{"formula": "CsY2TlSe4", "sg": "P-6m2", "case": "uniaxially strained by +0.5% along [0001]", "xc": "PET-MAD-S 1.6 (machine-learned potential)", "strain energy [meV atom⁻¹]": 0.143, "axial stress under uniaxial loading (tensile positive) [GPa]": 0.297}
{"formula": "rutile GeO2", "case": "[001]–[100] shear strain: +3%", "xc": "MACE-MPA-0 (machine-learned potential)", "strain energy [meV atom⁻¹]": 3.777, "shear stress τ [GPa]": 4.135}
{"formula": "InSiS3", "sg": "P-31m", "case": "ε_biax = -0.5% in the (0001) plane", "xc": "r2SCAN+D3(BJ)", "strain energy [meV atom⁻¹]": 0.569, "mean biaxial stress (tension positive) [GPa]": -0.857}
{"formula": "1T-HfS2", "case": "[1-100]–[11-20] shear strain: +4.5%", "xc": "PET-OMAD-S+D3(BJ) (machine-learned potential)", "strain energy [meV atom⁻¹]": 7.336, "shear stress τ [GPa]": 2.578}
{"formula": "Al3P2Sb", "sg": "I-4m2", "case": "uniaxially strained by +2% along [001]", "xc": "r²SCAN", "strain energy [meV atom⁻¹]": 2.313, "axial stress under uniaxial loading (tensile positive) [GPa]": 1.635}